First-principles data

Calculations on BaMg2Ga2N4 [Cm] with DFT-r2SCAN yield a low-frequency dielectric constant of 16.2.

With r2SCAN and r2SCAN+rVV10, we obtain for C4H8ClLiO2 [P212121] a low-frequency dielectric constant of 3.4.

With DFT-r2SCAN, we obtain for Ca3SiO4Cl2 [P21/c] a low-frequency dielectric constant of 8.2.

With DFT-r2SCAN, we obtain for rhombohedral VFe₄AlSi₂ [R3̄m] a low-frequency dielectric constant of 55.1.

With DFT-r2SCAN, we obtain for SrCaMgSi2O7 [P21] a low-frequency dielectric constant of 9.0.

With DFT-r2SCAN, we obtain for orthorhombic Cs₂TeOF₄ [Cmcm] a low-frequency dielectric constant of 7.9.

With DFT-r2SCAN, we obtain for CaMgSi2O6 [C2/c] a low-frequency dielectric constant of 6.6. Experimentally, it has a static permittivity of 10 (diopside).

With DFT-r2SCAN, we obtain for monoclinic KBa₂P₅O₁₅ [Pc] a low-frequency dielectric constant of 7.0.